Computed values

When a freestanding Hf0.5Zr0.5O2 membrane with (010) faces and 6 cation layers, derived from the polar oIII polymorph (Pca2_1) (polar axis c, Hf and Zr in alternate planes, with 1 HF taken up on each face per 27 Å² cell) is calculated with r2SCAN+rVV10 (remark: the same calculation in HSE06 missed its lab check; sensitive to the arrangement of H; the k-mesh can miss a band edge), the ionisation energy (from the bulk band edge, mean of both faces) is 8.30 eV. We ran HSE06 on r2SCAN+rVV10 geometries on a vacuum-separated HfO2 (001) slab containing 6 cation layers and constructed from the monoclinic structure (space group P21/c) (with 1 × (O replaced by 2 F) on each face per 26 Å² cell) (remark: this method missed its lab check; the k-mesh can miss a band edge) and found that its ionisation energy (from the bulk band edge, mean of both faces) is 8.44 eV. When a freestanding (110)-oriented tetragonal ZrO2 (P42/nmc) thin film with a thickness of 6 cation layers (indexed on a 3.6 × 3.6 × 5.2 Å cell, with 4 H2O taken up on each face per 26 Å² cell) is calculated with HSE06 on r2SCAN+rVV10 geometries (remark: this method missed its lab check; some molecules are loosely bound and turn easily; sensitive to the arrangement of H; the k-mesh can miss a band edge), the ionisation energy (from the bulk band edge, mean of both faces) is 7.46 eV.